DFT results

RuH2(PF3)(ads) → RuH2(ads) + PF3(ads) on Ru(0001) | RPBE//rev-vdW-DF2 (remark: this method puts whole depositions too far uphill) | reaction energy with each species adsorbed separately: -0.23 eV
*MoO2I2 + *Si → *MoO2I + *SiI on Mo(321) | RPBE//rev-vdW-DF2 (remark: this method puts whole depositions too far uphill) | reaction energy with each species adsorbed separately: 1.68 eV